Computed values

crystal  symmetry  theory  result
LiTlRu2O8  No. 148  r²SCAN  nearest neighbours (Ru–O) 1.72 Å; nearest neighbours (Li–O) 2.11 Å; nearest neighbours (Tl–O) 3.02 Å
Ba6Mg23  No. 225  r²SCAN  nearest neighbours (Mg–Mg) 3.11 Å; nearest neighbours (Ba–Mg) 3.66 Å
GdAg6O8Cl  Fm-3m  r²SCAN  nearest neighbours (Ag–O) 2.08 Å; nearest neighbours (Gd–O) 2.41 Å; nearest neighbours (Ag–Cl) 3.51 Å
C2H8AsNO3  No. 4  r2SCAN+rVV10  nearest neighbours (H–O) 0.98 Å; nearest neighbours (H–N) 1.03 Å; nearest neighbours (C–H) 1.09 Å; nearest neighbours (As–O) 1.71 Å